{"formula": "Pt3P2", "sg": "Pccn", "xc": "r²SCAN", "formation energy from the elements [eV per atom]": -0.47}
{"formula": "HgSbO3", "sg": "P-1", "xc": "r²SCAN", "formation energy from the elements [eV per atom]": -1.07}
{"formula": "trigonal Si₂O₃Cl₂", "sg": "#150", "xc": "BEEF-vdW", "formation energy from the elements [eV per atom]": -2.27}
{"formula": "tetragonal Be₄Sr₃N₄Te", "sg": "#125", "xc": "r²SCAN", "formation energy from the elements [eV per atom]": -1.32}
{"formula": "orthorhombic GaPtLa", "sg": "#62", "xc": "BEEF-vdW", "formation energy from the elements [eV per atom]": -1.03}
{"formula": "monoclinic VKTeO₅", "sg": "#14", "case": "nonmagnetic calculation", "xc": "r²SCAN", "formation energy from the elements [eV per atom]": -1.96}
{"formula": "TlO(NO3)", "sg": "Pcca", "xc": "r2SCAN+rVV10", "formation energy from the elements [eV per atom]": -0.47}
{"formula": "ScBe3AlC3", "sg": "P21/m", "xc": "r²SCAN", "formation energy from the elements [eV per atom]": -0.39}
{"formula": "orthorhombic ThPbTe₃", "sg": "#62", "xc": "r2SCAN+rVV10", "formation energy from the elements [eV per atom]": -1.02}
{"formula": "tetragonal AgBaSb", "sg": "#129", "xc": "r2SCAN+rVV10", "formation energy from the elements [eV per atom]": -0.83}
{"formula": "Co2ZrPb", "sg": "Fm-3m", "xc": "r²SCAN", "formation energy from the elements [eV per atom]": -0.10}
{"formula": "trigonal GaYCl", "sg": "#164", "xc": "vdW-DF3-opt2", "formation energy from the elements [eV per atom]": -1.50}
{"formula": "orthorhombic molybdenum digermanide (MoGe₂)", "sg": "#62", "xc": "r²SCAN", "formation energy from the elements [eV per atom]": -0.14}
{"formula": "monoclinic AlCoCaO₄", "sg": "#11", "xc": "r²SCAN", "formation energy from the elements [eV per atom]": -2.63}
{"formula": "tetragonal LaPb₂O₃I", "sg": "#129", "xc": "HSE06+D3", "formation energy from the elements [eV per atom]": -1.89}
{"formula": "monoclinic As₂TeS₂", "sg": "#14", "xc": "r2SCAN+rVV10", "formation energy from the elements [eV per atom]": -0.12}
{"formula": "monoclinic GaNiCoGe", "sg": "#4", "xc": "r²SCAN", "formation energy from the elements [eV per atom]": -0.21}
{"formula": "Er2Ni2Ga", "sg": "Immm", "xc": "r²SCAN", "formation energy from the elements [eV per atom]": -0.61}
{"formula": "trigonal Mo₁₂W₆PtSe₃₆", "sg": "#156", "xc": "r2SCAN+rVV10", "formation energy from the elements [eV per atom]": -0.66}
{"formula": "rhombohedral Co₂Y₂I", "sg": "#166", "xc": "r²SCAN", "formation energy from the elements [eV per atom]": -0.58}
{"formula": "trigonal SnIn₂Rh₂", "sg": "#164", "xc": "r²SCAN", "formation energy from the elements [eV per atom]": -0.47}
{"formula": "tetragonal SiS₂O₈", "sg": "#81", "xc": "r2SCAN+D4", "formation energy from the elements [eV per atom]": -1.65}
{"formula": "ramsdellite TiO2", "sg": "Pnma", "experimental value": "TiO2 (phase not stated): formation enthalpy -944.7 kJ/mol (298 K)", "xc": "r²SCAN", "formation energy from the elements [eV per atom]": -3.27}
{"formula": "orthorhombic GaRuLa", "sg": "#62", "xc": "r²SCAN", "formation energy from the elements [eV per atom]": -0.50}